DFT-PBEsol gives Au5Cu (space group P4/mmm) a V/N of 16.1 Å^3/atom. DFT-HSE06 gives Pb5Sn3 (space group R3m) a heat of formation of 0.18 eV atom⁻¹. DFT-r2SCAN predicts that Ca2Si3O8 (space group C2/m) (remark: without LO-TO splitting) has an ω_max(Γ) of 814 1/cm. DFT-r2SCAN gives SrB2O4 (space group Cccm) (remark: without LO-TO splitting) an ω_max(Γ) of 1240 1/cm. PET-OMat-S (machine-learned potential) gives YSc2S3 (space group P-3m1) (remark: without LO-TO splitting) an ω_max(Γ) of 300 1/cm. HSE12s predicts that La2Rh2Ag (space group P2/m) (-2.4% biaxial strain in the (001) plane) has a DOS near E_F (about ±0.2 eV) of 0.477 states/eV per atom. SCAN predicts that ordered SrS0.25Se0.75 (space group Cmmm) (remark: doubtful: it includes the strain energy of another functional's geometry) has a heat of formation of -2.37 eV atom⁻¹. DFT-r2SCAN predicts that Si2CN4 (space group Aea2) has a lowest ω_opt(Γ) (< 0 if imaginary) of 98.95 1/cm, a one-third of the trace of the high-frequency dielectric tensor of 3.342 and a static refractive index n(0) averaged over directions of 1.828. DFT-r2SCAN predicts that NaAg2BiBr3Cl3 (space group P1) has a mean nearest-neighbour (NN) distance of chlorine for a coordination number of 4 of 2.822 angstrom. MS0 gives TaNb3P3N (space group Cm) (remark: doubtful: it includes the strain energy of another functional's geometry) a heat of formation of -0.84 eV atom⁻¹. DFT-r2SCAN gives Rb6H4IBr (space group C2/m) (remark: doubtful) a direction-averaged hole mass m_h (harmonic mean) of 2.708 mₑ. DFT-HSE06 predicts that NaHSe (space group Ama2) has a calculated band-gap energy of 3.64 eV. DFT-PBEsol predicts that Mn3ZnS2Te2 (space group Pm) has a CBM effective mass of 2.25 mₑ. DFT-PBEsol gives SrIn2O4 (space group P21) a calculated lowest direct bandgap of 1.427 eV. In the lab, SrIn2O4 (tunnel structure, Pnma) shows a band gap of 3.6 eV. rVV10 predicts that Lu2PbBr2 (space group R-3m) (keeping the Lu2PbCl2 lattice) (remark: without LO-TO splitting) has an ω_max(Γ) of 167 1/cm. DFT-HSE06 gives SrBi2S6 (space group P-31m) (uniaxial strain ∥ [1-100]: +2%, transverse dimensions constant) a calculated band-gap energy of 0.67 eV. DFT-r2SCAN predicts that Ba2GeS4 (space group Ama2) has a calculated band-gap energy of 3.07 eV. MACE-MPA-0 (machine-learned potential) predicts that Cu2HgSnS4 (space group I-42m) (ε_biax = +1.5% in the (001) plane, all other strains zero) has a lowest ω_opt(Γ) (< 0 if imaginary) of 47.08 1/cm. PET-OMat-S (machine-learned potential) gives Y4ZrAl5 (space group P4/mmm) a C11 of 68.87 GPa, a C12 of 73.47 GPa, a C13 of 58.58 GPa, a C33 of 89.26 GPa and a C44 of 60.47 GPa. DFT-HSE06 gives Al6P3AsSb2 (space group P3m1) (uniaxially strained by -0.5% along [0001]) a calculated band-gap energy of 0.77 eV. revTPSS predicts that MoRhP (space group P-62m) has a V/N of 13.4 Å^3/atom. MACE-MPA-0 (machine-learned potential) predicts that NbZrGe2As2 (space group P4mm) has a bulk modulus B of 142 GPa. BEEF-vdW gives Na2AgAsSe4 (space group I-4) (remark: doubtful: the result may have an error that comes from the set-up or the analysis) a lowest ω_opt(Γ) (< 0 if imaginary) of -39.07 1/cm. DFT-r2SCAN predicts that Pt3In2S2 (space group R-3m) has a calculated band-gap energy of 0.00 eV. DFT-HSE06 gives Sn3STe5 (space group P3m1) (remark: doubtful: it includes the strain energy of another functional's geometry) a heat of formation of -0.03 eV atom⁻¹. GW (G0W0 from HSE06) gives KInCl3 (space group R3) (-1% biaxial strain in the (0001) plane) a calculated band-gap energy of 4.48 eV. optB88-vdW predicts that Pd2Ni4ZnCd5 (space group I4/mmm) has a V/N of 15.7 Å^3/atom. DFT-PBEsol gives Mo5IrAl2 (space group P-4m2) a C33 of 473.3 GPa, a C44 of 91.50 GPa, an isotropic Poisson ratio (VRH) of 0.298, a speed of sound (longitudinal, polycrystalline) of 6.255 km/s, a shear sound speed (polycrystalline) of 3.358 km/s and a Debye temperature (elastic) of 454.6 K. DFT-PBEsol gives MgGa2HfO6 (space group R3) (uniaxially strained by -2.4% along [11-20]) a strain energy of 4.077 meV per atom and a uniaxial normal stress (compression negative) of -5.037 GPa. DFT-r2SCAN predicts that alpha-Ti (space group P63/mmc) (uniaxially strained by -1.6% along [1-100]) has a λ_e-ph of 0.581 and an electron mean free path at 300 K of 2.837 nm. Measurements on unstrained Ti (P63/mmc) find an electron–phonon coupling constant of 0.38 (by McMillan's formula, from Tc and Debye temperature, mu* = 0.13). DFT-r2SCAN gives Ba3OSe2 (space group P-3m1) (on the lattice of Ba3OS2) a calculated band-gap energy of 2.11 eV. PBE0 gives tetragonal perovskite BaPbO3 (under biaxial strain of +1% in the (100) plane) a calculated band-gap energy of 1.04 eV.